{"formula": "ordered Ge0.9Sn0.1", "sg": "Cm", "xc": "LDA", "a [Å]": 6.997, "cell length b [Å]": 4.069, "unit-cell parameter c [Å]": 16.62, "theoretical density [g/cc]": 5.472, "average nearest-neighbor distance [Å]": 2.452, "mean separation ⟨d⟩ between tin and its 4 closest neighbors [Å]": 2.570}
{"formula": "In4CN3", "sg": "Pm-3m", "case": "O_C, site fraction 1/4", "xc": "PBEsol", "a [Å]": 4.677, "average distance from the dopant site to its 6 nearest neighbors [Å]": 2.380, "ΔV/V (per-atom volumes) [%]": -0.132}
{"formula": "ZnSiN2", "sg": "R-3m", "xc": "PBEsol", "a [Å]": 2.821, "unit-cell parameter c [Å]": 14.90}
{"formula": "Zr4C3N", "sg": "R-3m", "case": "Hf_Zr (next to 6 C), 25% Hf doping", "xc": "PBE", "a [Å]": 3.305, "unit-cell parameter c [Å]": 32.30, "average distance from the dopant site to its 6 nearest neighbors [Å]": 2.334, "ΔV/V (per-atom volumes) [%]": -1.049}